| formula | space group | method | bulk modulus B [GPa] |
|---|---|---|---|
| La₃Zn₂Ga | P4/mmm | r²SCAN | 50 |
| SrCuSbOSe2 | P21/m | r²SCAN | 52 |
| SrLa₂MgN | P4/mmm | r2SCAN+rVV10 | 50 |
| Ag3Mg2SbO6 | P3112 | r²SCAN | 122 |
| Ir3Ge7 | Im-3m | r²SCAN | 163 |
| Mo2Zn | P-3m1 | r²SCAN | 213 |
| SrMg₂Ag | Cmcm | r²SCAN | 33 |
| Y₂FeB | R3m | r2SCAN+rVV10 | 60 |
| Zn₅Al₄ | I4/mmm | r²SCAN | 91 |
| C₁₄H₂₄Cu₂O₁₈ | P1̄ | r2SCAN+rVV10 | 23 |
| Nb4InC2S | P-6m2 | r²SCAN | 180 |
| La₄CTe₂S | P2/m | r2SCAN+rVV10 | 73 |
| Sc2Pd3Zn4 | C2/m | r²SCAN | 120 |
| MnTiN₂ | I4₁/amd | r²SCAN | 219 |
| ZrTiIr₂ | Cmcm | r²SCAN | 208 |
| HfV₈W₃ | P3m1 | r²SCAN | 223 |